Calculations on the neutral C vacancy (V_C) (site 3 of 6) in Al₄Hf₂ZrC₆ [R3m] (52-atom cell) with DFT (r2SCAN) yield an average outward displacement of the defect's nearest neighbors of 0.106 Å and a maximum host-atom displacement of 0.154 Å.
With hybrid DFT (HSE06), we obtain for the neutral O vacancy (V_O) (next to 1 Ge and 2 Sn) in SnGeO₄ [C2/m] (36-atom cell) an average outward displacement of the defect's nearest neighbors of -0.024 Å and a maximum host-atom displacement of 0.208 Å.